Computed values

| Crystal | System | Functional | Remark | Optical permittivity along a | Optical permittivity along b | Optical permittivity along c |
|---|---|---|---|---|---|---|
| Ruddlesden-Popper Sr3Ti2O7 with 2 Sn for Ti in 2 formula units | lowest arrangement found, stress-free, space group P21/m, the ideal Ruddlesden-Popper cell's axes a ≤ b | DFT-LDA | the same calculation in PBEsol on the r2SCAN+rVV10 structure missed its lab check | 4.59 | 4.59 | 4.54 |